Simulation summary

With r²SCAN+rVV10, we obtain for an anatase cell of 8 TiO₂ units in which tantalum replaces 2 of the titanium atoms and nitrogen replaces 2 of the oxygen atoms (lowest in energy of the arrangements tried, cell shape and volume relaxed, space group P2221) (remark: not checked against measurements) a share of N in the valence band edge of 0.62, a share of O in the valence band edge of 0.26, a share of Ti in the valence band edge of 0.09, a share of Ti in the conduction band edge of 0.92 and a share of Ta in the conduction band edge of 0.05.